DFT results

NiSi (Pnma), P trapped at a vacancy of Si / RPBE on rescaled r²SCAN geometries (remark: not checked against measurements) / log10 of the vacancy concentration per host atom required to trap 50% of the P at 100 °C -52.2 / log10 of the vacancy concentration per host atom required to trap 50% of the P at 400 °C -29.1 / log10 of the vacancy concentration per host atom required to trap 50% of the P at 800 °C -18.4
titanium-doped Hf0.5Zr0.5O2 in the polar Pca2_1 phase, Ti on 6.25% of cation sites, clamped to the polar phase's (001) plane at -2% biaxial strain, in its own lowest orientation, one quasi-random Hf15Zr15Ti2O64 cell / GGA-PBEsol (remark: not checked against measurements) / shortest edge length of the pseudo-cubic unit cell 4.914 angstrom / intermediate pseudo-cubic cell parameter 5.129 angstrom / maximum pseudocubic lattice parameter 5.249 angstrom